{"compound": "α-cristobalite SiO₂(101) surface with 4.9 single silanol groups per nm²", "system": "band of the O-C stretch of CH2 bonded to C and O (the highest in wavenumber of 3 such; one mode per cell) at the reacting site after the step O-H* + Hf(OEt)4 → O-Hf(OEt)3* + EtOH, simulation cell of 1.6 nm²", "method": "rev-vdW-DF2", "remark": "the product may have lower forms", "d_avg of the bonds involved in the stretching mode [Å]": 1.415}
{"compound": "otherwise H-passivated Si(001)-(2×1) surface", "system": "band of the antisymmetric Si-H stretch of SiH3 bonded to Si (2 modes per cell) at the reacting site after the step SiH3Cl(g) → SiH3* + Cl* (at the two atoms of one dimer (bare Si and bare Si)), simulation cell of 2.4 nm²", "method": "rev-vdW-DF2", "remark": "the product may have lower forms", "d_avg of the bonds involved in the stretching mode [Å]": 1.496}